Q: What does r2SCAN give for FeCoPt6Ni4 intermetallic (#139) (remark: doubtful: it includes the strain energy of another functional's geometry)?
A: The energy of mixing from CoPt3Ni2 and FePt3Ni2 in the P4/mmm structure is -17.32 meV/atom.